First-principles data

Within HSE, a defect pair of a Ge-on-Al substitution and a Zn-on-Al substitution in wurtzite AlN (charge -1, spin 1/2, about C1 symmetry, nucleus: Al with 4 N at 1.84 to 1.90 Å, 3.21 Å from the atom with the most spin) (remark: this charge is never the stable one; the isotropic part lacks core polarization) is found to have an isotropic ²⁷Al hyperfine coupling a of 22.5 MHz and an axial ²⁷Al hyperfine coupling b (A∥ = a + 2b) of 2.14 MHz.